Simulation summary

1. Pd₂KF₅ (space group Pnma, No. 62): DFT (r2SCAN) shear elastic modulus 14.5 GPa, elastic modulus (E) 38.2 GPa, ν 0.32, D_calc 4.74 g cm⁻³, bulk modulus (K) 33.7 GPa, elastic anisotropy index Aᵁ 1.4
2. Pt₃SrAs (space group P4mm, No. 99): DFT (r2SCAN) shear elastic modulus 44.6 GPa, elastic modulus (E) 120 GPa, ν 0.35, D_calc 12.8 g cm⁻³, bulk modulus (K) 127 GPa, elastic anisotropy index Aᵁ 0.35
3. ScCu4Au (space group F-43m): DFT (r2SCAN) shear elastic modulus 54.9 GPa, elastic modulus (E) 146 GPa, ν 0.33, D_calc 10 g cm⁻³, bulk modulus (K) 146 GPa, elastic anisotropy index Aᵁ 0.01
4. SnFeSbO₆ (space group P4₂nm, No. 102): r2SCAN+U shear elastic modulus 102 GPa, elastic modulus (E) 264 GPa, ν 0.29, D_calc 6.34 g cm⁻³, bulk modulus (K) 205 GPa, elastic anisotropy index Aᵁ 1.4
5. InAuSe₂ (space group P4̄2₁m, No. 113): r2SCAN+rVV10 shear elastic modulus 10.7 GPa, elastic modulus (E) 28.9 GPa, ν 0.34, D_calc 7.27 g cm⁻³, bulk modulus (K) 29.8 GPa, elastic anisotropy index Aᵁ 6.7
6. C₁₀H₈CdN₆S₂ (space group Cmce, No. 64): r2SCAN+rVV10 shear elastic modulus 7.3 GPa, elastic modulus (E) 18.8 GPa, ν 0.30, D_calc 2.01 g cm⁻³, bulk modulus (K) 14.2 GPa, elastic anisotropy index Aᵁ 1.9
7. NiPtS4 (space group C2/m): r2SCAN+rVV10 shear elastic modulus 31.3 GPa, elastic modulus (E) 77.2 GPa, ν 0.23, D_calc 6.12 g cm⁻³, bulk modulus (K) 19.6 GPa, elastic anisotropy index Aᵁ 9.2
8. BaGd2S4 (space group Pnma): r2SCAN+rVV10 shear elastic modulus 32.8 GPa, elastic modulus (E) 83.4 GPa, ν 0.27, D_calc 5.29 g cm⁻³, bulk modulus (K) 59.9 GPa, elastic anisotropy index Aᵁ 0.18; vs observed: density 5.13 g/cm³ (CaFe2O4 type, pycnometry)
9. CoHfScSi₂ (space group C2/m, No. 12): DFT (r2SCAN) shear elastic modulus 101 GPa, elastic modulus (E) 247 GPa, ν 0.22, D_calc 7.21 g cm⁻³, bulk modulus (K) 149 GPa, elastic anisotropy index Aᵁ 0.07
10. Sn₂CaO₄ (space group Imma, No. 74): DFT (r2SCAN) shear elastic modulus 19.1 GPa, elastic modulus (E) 52.9 GPa, ν 0.39, D_calc 5.27 g cm⁻³, bulk modulus (K) 74.7 GPa, elastic anisotropy index Aᵁ 22
11. Mg2ZrNi (space group P4mm): DFT (r2SCAN) shear elastic modulus 34.4 GPa, elastic modulus (E) 87.2 GPa, ν 0.27, D_calc 4.36 g cm⁻³, bulk modulus (K) 61.3 GPa, elastic anisotropy index Aᵁ 1.1
12. MnAg₂SbSe₄ (space group Pmn2₁, No. 31): r2SCAN+rVV10 shear elastic modulus 6.2 GPa, elastic modulus (E) 17.8 GPa, ν 0.43, D_calc 5.45 g cm⁻³, bulk modulus (K) 42.7 GPa, elastic anisotropy index Aᵁ 1.1